DFT results

According to r²SCAN+rVV10, SnSe (No. 11) has a hole mass (harmonic mean over directions) of 0.131 m_e. In the lab, SnSe (orthorhombic, Pnma) shows a hole mass of 0.15 m_e (density-of-states). According to SevenNet-0 (machine-learned potential), Gd3AlO (No. 115) has a volume of 22.2 Å³/atom. According to PET-OMat-S (machine-learned potential), Sc4CoAg3 (No. 123) has a formation energy of -0.30 eV/atom. According to HSE06, Hg4SSe3 (No. 25) has a theoretical band gap of 0.00 eV.